Simulation summary

EAM (force field) predicts that FePdPt2 (space group P4/mmm) (+1.5% strain along [110], no Poisson relaxation) has an E(ε) − E(0) of 3.502 meV per atom and a uniaxial stress σ (positive in tension) of 5.306 GPa.